Computed values

Task: estimate the GGA-PBE result for Ca2NH (P-3m1, No. 164) (+4.5% [11-20]/[1-100] shear strain) (remark: without LO-TO splitting).
Answer: highest-frequency Γ mode without LO–TO splitting 739 1/cm

Task: estimate the GGA-PBE result for AlFeBi2O6 (R3, No. 146) (remark: not the ground state; without LO-TO splitting).
Answer: highest-frequency Γ mode without LO–TO splitting 652 1/cm

Q: What does PET-OMat-S+D3(BJ) (machine-learned potential) give for AgNaCl2 (R3m, No. 160) (remark: without LO-TO splitting)?
A: The highest-frequency Γ mode without LO–TO splitting is 232 1/cm.

Q: What does MACE-MPA-0 (machine-learned potential) give for Al4PAs2Sb (R3m, No. 160) (ε_[0001] = -0.5%, uniaxial) (remark: without LO-TO splitting)?
A: The highest-frequency Γ mode without LO–TO splitting is 407 1/cm.